Calculations on ZrPtS₄ (space group P2/m) (uniaxial strain ∥ [001]: -0.5%) with TPSSh yield a theoretical Eg of 1.27 eV.

Calculations on red oxygen (O) (at 6 GPa) with vdW-DF2 yield a theoretical Eg of 0.48 eV.